DFT results

| compound | system | method | remark | result |
|---|---|---|---|---|
| Ag at the (20-21)[1-210] symmetric tilt grain boundary of hcp Ru | one solute atom per 0.72 nm² | r2SCAN | this method missed its lab check | segregation energy from a substitutional site in bulk Ru (negative if bound) (most stable site) -1.02 eV |
| Pt segregated to the coincidence interface between Ru(0001) and O-terminated alpha-quartz SiO2(0001) | substituting on the most compressed Ru site, one solute atom per 0.82 nm², matched at 13:4 surface cells, rotated by 13.9°, SiO2 strained by -0.9% and -0.9% | r2SCAN | not checked against measurements; an idealized interface, with no sites tried inside the SiO2 | segregation energy from a substitutional site in bulk Ru (negative if bound) 0.07 eV |
| Ti at the Ru(0001)/N-terminated WC-type TaN(0001) coincidence interface | substituting on the most compressed Ru site, one solute atom per 1.01 nm², matched at 16:13 surface cells, rotated by 13.9°, TaN strained by 2.2% and 2.2% | r2SCAN | not checked against measurements; an idealized interface, with no sites tried inside the TaN | segregation energy from a substitutional site in bulk Ru (negative if bound) -1.78 eV |
| interfacial Fe in the Ru(0001)/Ti-TiN(111) coincidence interface (Ti-terminated TiN) | substituting on the most compressed Ru site, one solute atom per 1.01 nm², matched at 16:13 surface cells, rotated by 13.9°, TiN strained by 0.3% and 0.3% | r2SCAN | not checked against measurements; an idealized interface, with no sites tried inside the TiN | segregation energy from a substitutional site in bulk Ru (negative if bound) -0.16 eV |